First-principles data

We ran r2SCAN+U on HgCuK2F6 (I4/m, tetragonal) and found that its energy above the hull (EAH) is 13 meV/atom, its density ρ is 4.94 g/cm3 and its formation energy per atom including spin-orbit coupling is -2.285 eV/atom.

We ran r2SCAN on VTi3Mg2S8 (Cm, monoclinic) and found that its dNN(Mg–S) is 2.39 Å, its dNN(Ti–S) is 2.43 Å and its dNN(V–S) is 2.48 Å.

When PdRh3V2 (Cmmm, orthorhombic) is calculated with r2SCAN, the reflectance at 450 nm is 69 %, the reflectance at 550 nm is 69 %, the reflectance at 633 nm is 71 % and the reflectance at 650 nm is 71 %.

When ZnTaTi2C (P4/mmm, tetragonal) is calculated with r2SCAN, the perceptual lightness L* is 78, the CIE 1976 a* coordinate is 1, the yellowness (b*) is -5 and the CIELAB chroma C* is 5.